DFT results

Calculations on the (100) surface of Pt4Cu3Al (C2/m) (7.9 Å film) with hybrid DFT (HSE06) (remark: doubtful: it includes the strain energy of another functional's geometry) yield a surface energy γ of 1.9 J m-2.
Calculations on Tl2HfSe3 (0 1 0) (P2_1/m) (7.9 Å thin film) with DFT (LDA) (remark: doubtful: it includes the strain energy of another functional's geometry) yield a surface energy γ of 0.5 J m-2.
Calculations on La2OSe2 (1 0 0) (Cmc2_1) (4.2 Å thin film) with r²SCAN+rVV10 yield a surface energy γ of 0.8 J m-2.
With HSE03, we obtain for the (11-20) surface of TiTaNb2C3 (R3m) (6.2 Å film) (remark: doubtful: it includes the strain energy of another functional's geometry) a surface energy γ of 3.5 J m-2.
With DFT (r2SCAN), we obtain for the (10-10) surface of TaFeB (P-62m) (20.5 Å film) (remark: doubtful: it includes the strain energy of another functional's geometry) a surface energy γ of 3.9 J m-2.
With hybrid DFT (HSE06), we obtain for Y2RhGa3 (10-10) (P6_3/mmc) (14.2 Å thin film) (remark: doubtful: it includes the strain energy of another functional's geometry) a surface energy γ of 1.1 J m-2.
Calculations on the (0001) surface of Pt3Pd2Zn4 (P-3m1) (8.0 Å film) with BLYP (remark: doubtful: it includes the strain energy of another functional's geometry) yield a surface energy γ of 1.0 J m-2.
With SevenNet-0 (machine-learned potential), we obtain for the (11-20) surface of Hf2AlN (R-3m) (4.7 Å film) a surface energy γ of 1.8 J m-2.